First-principles data

When Ca-site W (W(Ca)) in cubic calcium fluoride (CaF2) (Fm-3m) (1 in 8) is calculated with DFT (r2SCAN), the M_tot per cell is 4 μ_B.
We ran DFT (r2SCAN) on Sn substituting for Ta in monoclinic LaTaO4 (P21/c) (1 in 4) and found that its M_tot per cell is 1 μ_B and its maximum site-projected spin moment is 0.189 μ_B.
When Cr-site Cd (Cd(Cr)) in monoclinic MnCrF5 (C2/c) (25% Cd) is calculated with vdW-DF2, the M_tot per cell is 28 μ_B and the maximum site-projected spin moment is 4.449 μ_B.
We ran TASK on a neutral vacant Al site (Va(Al)) in monoclinic K3AlO3 (C2/m) (28-atom cell) and found that its M_tot per cell is 3 μ_B and its maximum site-projected spin moment is 0.786 μ_B.
When Ti-site Cd (Cd(Ti)) in LiNbO3-type zinc metatitanate (1 in 8) is calculated with DFT (r2SCAN), the M_tot per cell is 2 μ_B and the maximum site-projected spin moment is 0.301 μ_B.
When S-site P (P(S)) (site 2 of 5) in triclinic ordered Sn0.6Ge0.4SSe (P1) (1 in 10) is calculated with DFT (LDA) (remark: doubtful), the M_tot per cell is 0.500 μ_B and the maximum site-projected spin moment is 0.205 μ_B.
We ran r2SCAN+D3(BJ) on a neutral vacant Se site (Va(Se)) (next to 3 Mo) in a sheet of NbMo2Se6 (27-atom cell) and found that its M_tot per cell is 0.999 μ_B and its maximum site-projected spin moment is 0.193 μ_B.
When Gd substituting for Mo in MoO3-II (P21/m) (1 in 8) is calculated with PBEsol+SOC, the M_tot per cell is 3.955 μ_B, the maximum site-projected spin moment is 6.739 μ_B and the largest absolute orbital contribution to an atom's magnetic moment is 0.004 μ_B.